First-principles data

Compound; Symmetry; System; Method; Result
Ba3ReN4F; I4/mcm; -; r2SCAN; "crystallographic density D_x 6.81 g/cc; decomposition energy (negative if stable) -140 meV/atom; cohesive energy per atom 5.33 eV per atom"
AgBiSbAs5P8; Pnma; -; LDA; average volume per atom 23.4 A^3/atom
FrAl3O5; C2/c; temperature: 300; r2SCAN; "r2SCAN Boltzmann-transport lattice thermal conductivity κ_l along the best-conducting direction at 300 K 2.35 W/m·K; κ_L (avg., isotopically pure, 300 K, r2SCAN-BTE) 1.63 W/m·K; Γ_4ph/Γ_total of heat-carrying phonons at 300 K (r2SCAN, BTE) 11 %; κ-weighted median phonon MFP (r2SCAN, BTE, 300 K) 3.1 nm"
InSCl; Pmmn; -; DD-RSH-CAM with spin-orbit coupling; calculated energy by which the lowest direct gap exceeds the band gap with the DD-RSH-CAM functional 0.00 eV